crystal & space group & system & theory & remark & total spin moment m$_{s}$ of the cell [Bohr magnetons] & highest spin magnetic moment among all atomic sites [Bohr magnetons] \\
\hline
MgMnBi2S4Cl2 & C2/m & neutral Cl interstitial, 30-atom cell & BEEF-vdW & not the ground state & 14 & 4.298 \\